r2SCAN with HSE06 band edges predicts that the H_{i} defect in monoclinic LaAs2P3 [P21/m, no. 11] (defect formation energy minimized over growth conditions) has a formation energy with Fermi level at valence band top (charge +1) of 1.61 eV, a formation energy with Fermi level at valence band top (charge 0) of 1.68 eV and a formation energy with Fermi level at valence band top (charge -1) of 1.80 eV.